When a Ga atom (bonded to 4 O; 3.03 Å from the defect) at an O vacancy (charge 0; the missing O was bonded to 1 Ga and 2 Zn; nearest metals Ga at 1.6 Å, Zn at 1.7 Å, Zn at 2.1 Å, Zn at 2.9 Å and Ga at 3.0 Å) in low-density a-InGaZnO₄ (ρ = 5.24 g/cm³) is calculated with r2SCAN (remark: not checked against measurements; a learned potential made the glass; includes a lasting rearrangement of the glass; with the core hole its sign may differ), the initial-state Ga 1s binding-energy shift (relative to its element's mean in the defect-free film) is -0.02 eV and the initial-state Ga 1s binding-energy shift (relative to the same atom without the defect) is 0.18 eV.